r2SCAN+rVV10 with HSE06 band edges gives Fm-3m HoAs(100) on P3121 Te(10-10) (remark: this method failed a lab check: a barrier's change between two metals on one substrate; 4f levels left out) a Schottky barrier to the conduction band of 0.566 eV and a Schottky barrier to the valence band of -0.154 eV. r2SCAN+rVV10 with HSE06 band edges gives Fm-3m Pt(111) on a P-3m1 HfSe2(0001) substrate (remark: this method failed a lab check: a barrier's change between two metals on one substrate) a Schottky barrier to the conduction band of 0.250 eV and a Schottky barrier to the valence band of 0.749 eV. r2SCAN+rVV10 with HSE06 band edges predicts that Pnma IrGe(011) on P21/m HfSe3(001) (remark: this method failed a lab check: a barrier's change between two metals on one substrate) has a Schottky barrier to the conduction band of 0.188 eV and a Schottky barrier to the valence band of 0.639 eV. r2SCAN+rVV10 with HSE06 band edges predicts that Rh(111)/Al-terminated LiAlO2(101) (γ-LiAlO2 type) has a Schottky barrier to the conduction band of 3.50 eV. r2SCAN+rVV10 with HSE06 band edges gives P-3m1 TiTe2(0001) on Pnma Ca2SiO4(100) (remark: this method failed a lab check: a barrier's change between two metals on one substrate) a Schottky barrier to the conduction band of 4.85 eV and a Schottky barrier to the valence band of 1.08 eV. r2SCAN+rVV10 with HSE06 band edges gives P4/mmm PdHg(101) on an I4_1/a BaWO4(101) substrate (remark: this method failed a lab check: a barrier's change between two metals on one substrate) a Schottky barrier to the conduction band of 2.92 eV and a Schottky barrier to the valence band of 3.30 eV. r2SCAN+rVV10 with HSE06 band edges predicts that Fm-3m Ag(100) on Pm-3m RbCaF3(100) (remark: this method failed a lab check: a barrier's change between two metals on one substrate) has a Schottky barrier to the conduction band of 3.62 eV and a Schottky barrier to the valence band of 5.10 eV. r2SCAN+rVV10 with HSE06 band edges gives Im-3m V(110) on an I4_1/a CaMoO4(001) substrate (remark: this method failed a lab check: a barrier's change between two metals on one substrate) a Schottky barrier to the conduction band of 0.356 eV and a Schottky barrier to the valence band of 4.46 eV.